First-principles data

Q: What does PET-MAD-S 1.6 (machine-learned potential) give for rhombohedral cesium hexafluoroiodate(V) (space group R3̄, #148)?
A: The E_f is -2.08 eV per atom.

Task: estimate the MACE-MPA-0 (machine-learned potential) result for orthorhombic Ga₂AgPd₆ (space group Fmmm, #69).
Answer: Voigt–Reuss–Hill shear modulus 38.82 GPa, Hill-averaged Young's modulus 106.4 GPa, highest Γ-point phonon frequency of the simulation cell 190.5 cm^-1, isotropic Poisson ratio (VRH) 0.370, longitudinal acoustic velocity (polycrystalline average) 4.221 km/s and isotropic aggregate V_S 1.915 km/s

Q: What does r2SCAN+D3(BJ) give for SbAt3 (space group R-3)?
A: The E_f is -0.53 eV per atom.

Q: What does PET-MAD-S 1.6 (machine-learned potential) give for the (112̄0) face of trigonal Nb₃TiC₂As₂ (space group P3m1, #156) (8.2 Å film)?
A: The surface energy γ is 2.37 J/m^2.

Task: estimate the hybrid DFT (HSE06) result for the (112̄0) face of rhombohedral Al₅As₂Sb₃ (space group R3m, #160) (8.4 Å film).
Answer: surface energy γ 0.61 J/m^2

Task: estimate the PBEsol+D3(BJ) result for the (100) face of monoclinic ZnCaP (space group C2/m, #12) (9.6 Å film).
Answer: work function 3.21 eV

Q: What does Stillinger-Weber (force field) give for orthorhombic ZnHg₄Se₂Te₃ (space group Imm2, #44)?
A: The lowest zone-center optical phonon frequency (negative if imaginary) is 32.79 cm^-1.

Task: estimate the DFT (LDA) result for v_In⁰ (site 2 of 2) in monoclinic AlGaInSb₃ (space group Pm, #6) (48-atom cell, from the pure elements) (remark: doubtful: it includes the strain energy of another functional's geometry).
Answer: ΔE_f 2.08 eV

Task: estimate the HISS result for the (112̄0) face of trigonal Co₃MoSi₅ (space group P3m1, #156) (3.8 Å film) (remark: doubtful: it includes the strain energy of another functional's geometry).
Answer: surface energy γ 2.34 J/m^2

Task: estimate the DFT (r2SCAN) result for the (010) face of orthorhombic Cu₂Cs₂SSe (space group Amm2, #38) (8.0 Å film).
Answer: surface energy γ 0.33 J/m^2

Q: What does PET-OMAD-S (machine-learned potential) give for the (010) face of monoclinic Mo₂P₃As (space group Cm, #8) (4.7 Å film)?
A: The surface energy γ is 2.25 J/m^2.

Q: What does DFT (LDA) give for the (001) surface of NiBi2 (space group Pa-3) (9.7 Å film) (remark: doubtful: it includes the strain energy of another functional's geometry)?
A: The surface energy γ is 0.59 J/m^2.

Q: What does DFT (LDA) give for Hf_Ta in 1T-tantalum disulfide (1 in 9) (remark: doubtful: it includes the strain energy of another functional's geometry)?
A: The ΔE_sub is -1.28 eV.

Q: What does DFT (LDA) give for Pb_Zr in hexagonal GaZr₂N (space group P6₃/mmc, #194) (1 in 16)?
A: The electronic density of states near the Fermi level (within about 0.4 eV) is 0.402 states/eV per atom.

Task: estimate the DFT-PBEsol result for hexagonal VScB₄ (space group P6/mmm, #191).
Answer: elastic tensor component C33 440.2 GPa, elastic tensor component C44 247.9 GPa, isotropic Poisson ratio (VRH) 0.122, longitudinal acoustic velocity (polycrystalline average) 11.33 km/s, isotropic aggregate V_S 7.436 km/s and Debye temperature Θ_D from the average sound velocity 1183 K

Task: estimate the DFT-PBEsol result for In substituting for Al in ScRhGaAl4 (space group P4/mmm) (1 in 16).
Answer: ΔE_sub 0.65 eV